DFT results

At the DFT (PBEsol) level, the (100) surface plane of WTiO4 (tungsten titanium oxide) (I-4m2) (d_slab = 7.7 Å) (remark: doubtful) shows a DOS near E_F (about ±0.2 eV) of 0.129 states/eV per atom. At the DFT-LDA level, the (110) surface plane of intermetallic HfTi2 (C2/m) (d_slab = 5.7 Å) shows a DOS near E_F (about ±0.2 eV) of 1.231 states/eV per atom. According to DFT (PBE), Ru2GeSi (P4/mmm) has a DOS near E_F (about ±0.2 eV) of 0.168 states/eV per atom. At the DFT (PBEsol) level, a (110)-oriented slab of intermetallic LiAg (roughly 11 angstroms thick) shows a DOS near E_F (about ±0.2 eV) of 0.309 states/eV per atom.